orthorhombic Ni3ZrO5 in Pmma, #51 by r2SCAN+U => mean atomic volume 10.9 Å3/atom
rhombohedral Hf6Zr2C in R3m, #160 by DFT-r2SCAN => mean atomic volume 20.6 Å3/atom
trigonal HfMnNiZn2Ge4 in P3m1, #156 by DFT-r2SCAN => mean atomic volume 18.1 Å3/atom
orthorhombic Cu3Sb2 in Pnma, #62 by DFT-PBEsol => mean atomic volume 17.4 Å3/atom